DFT results

Crystal & Space group & System & Theory & Remark & Result \\
\hline
titanium vanadium arsenide (TiVAs) & P$\bar{6}$2m & on the lattice of TiCrAs & DFT (PBEsol) & - & electronic DOS in a window of about ±0.2 eV centered on the Fermi energy 1.126 states/eV per atom; spin polarization ratio near the Fermi energy -23.54 %; largest single-site spin moment (m$_{max}$) 0.529 μB \\
SO3 & P-421c & at 1 GPa & HSE06+D3(BJ) & - & calculated E$_{g}$^dir 7.630 eV \\
Pt2Pd2Co5 & C2/m & - & DFT (PBEsol) & - & ρ$_{calc}$ 13.23 g cm⁻³; mean nearest-neighbour distance 2.484 angstrom; unit-cell parameter a 10.96 angstrom; b 3.736 angstrom; cell length c 5.801 angstrom; β (conventional cell) 108.5 degrees \\
Sn2GePb & I-42d & - & BEEF-vdW & - & atomic volume 35.9 Å^3/atom \\
intermetallic Al$_{5}$PtCo$_{2}$ & I4/mmm & - & optPBE-vdW & - & C$_{33}$ 148.9 GPa; C$_{44}$ 53.89 GPa; Voigt-Reuss-Hill Poisson ratio ν$_{VRH}$ 0.343; polycrystalline longitudinal sound velocity 5.501 km/s; isotropic aggregate V$_{S}$ 2.688 km/s; elastic Debye temperature θ$_{D}$ 377.1 K \\
intermetallic Ni$_{2}$SnCuIn$_{2}$ & P$\bar{6}$m2 & - & DFT (PBEsol) & - & ΔE$_{f}$ 0.37 eV per atom \\
ordered Cs$_{0.5}$Rb$_{0.5}$NaSe$_{0.5}$S$_{0.5}$ & Amm2 & - & r2SCAN meta-GGA & - & atomic volume 30.7 Å^3/atom \\
Ag2CuIn4 & C2/m & - & PET-OMat-S (machine-learned potential) & - & softest optical mode frequency at q = 0 (negative if unstable) 41.03 1/cm \\
lanthanum germanide (LaGe) & F$\bar{4}$3m & - & BEEF-vdW & - & electronic DOS in a window of about ±0.2 eV centered on the Fermi energy 1.332 states/eV per atom \\
TiMo$_{2}$Si$_{3}$C$_{6}$ & P3m1 & - & SCAN+rVV10 & - & electronic DOS in a window of about ±0.4 eV centered on the Fermi energy 0.305 states/eV per atom \\
ordered Ga$_{0.5}$Al$_{0.5}$Te & I4/mcm & on the lattice of GaAlSe2 & r2SCAN meta-GGA & - & mean nearest-neighbour distance 2.704 angstrom; ⟨d⟩ from the Te site to its 2 NNs 2.573 angstrom \\
Fe2PtNi3 & P4/mmm & - & r2SCAN meta-GGA & - & magnetic moment per atom 1.33 μB per atom \\
scandium palladium antimonide (ScPd$_{2}$Sb) & P6$_{3}$/mmc & - & DFT (PBEsol) & - & ΔE$_{f}$ -0.83 eV per atom \\
intermetallic Y$_{4}$AuZn & P4/mmm & - & vdW-DF-C09 & - & electronic DOS in a window of about ±0.2 eV centered on the Fermi energy 1.528 states/eV per atom \\
intermetallic Mo$_{4}$Co$_{3}$Cu$_{3}$ & P3m1 & - & MACE-MPA-0 (machine-learned potential) & without LO-TO splitting & highest optical phonon frequency at Γ 228 1/cm \\
MgGe2O5 & P-1 & - & GW (G0W0@HSE06) & - & calculated E$_{g}$^dir 5.840 eV \\